According to r2SCAN meta-GGA, tetragonal As2Ga3Sb in I-4m2, #119 has an incompressibility of 66 GPa.